First-principles data

compound  case  method  result
gaseous InCl2(Me-amd)⁺  doublet, cation of: dichloro(N,N'-dimethylacetamidinato)indium  ωB97X-D3(BJ)  In–Cl distance (center to ligand) 2.265 Å; In–N distance (center to ligand) 2.278 Å; chlorine–indium–chlorine angle 136 °; bond angle ∠(Cl–In–N) 109 °; nitrogen–indium–nitrogen angle 57 °
gaseous InCl3(NMe3)⁻  doublet, anion of: trichloro(trimethylamine)indium  ωB97X-D3(BJ)  In–Cl distance (center to ligand) 2.542 Å; internuclear separation R(In–N) 2.441 Å; chlorine–indium–chlorine angle 119 °; bond angle ∠(Cl–In–N) 85 °
gaseous InCl2I  -  PBE0-D3(BJ)  In-Cl bond distance, center to ligand 2.303 Å; In-I bond distance, center to ligand 2.619 Å; intrinsic atomic orbital (IAO) charge of the central In atom 0.85 e; Q_Bader of the central In 1.46 e
the gas-phase ligand exchange InF3 + SiH2Cl2 → InClF2 + SiH2ClF  -  ωB97X-D3(BJ)  r(In–Cl) for the bond formed in the first product 2.27 Å; Mayer bond order of the first product's new indium–chlorine bond 1.09; Hirshfeld charge of In in the first product 0.87 e; Si-F bond length in the second product (bond formed by the reaction) 1.59 Å; Mayer bond order of the new Si-F bond in the second product 1.11; Hirshfeld charge on Si in the second product 0.44 e
complex of In(SiH3)Cl2 with HCl resulting from gas-phase silyl group transfer between InCl3 and SiH4  singlet  ωB97X-D3(BJ)  interatomic distance R(In-Cl) for the bond cleaved during the reaction 2.84 Å; Mayer bond index of the In-Cl bond that the reaction cleaves 0.28; interatomic distance R(H-Si) for the bond cleaved during the reaction 4.56 Å; Mayer bond index of the H-Si bond that the reaction cleaves 0.00; In-Si bond distance (bond that forms during the reaction) 2.52 Å; MBO of the In–Si bond that forms in the reaction 0.95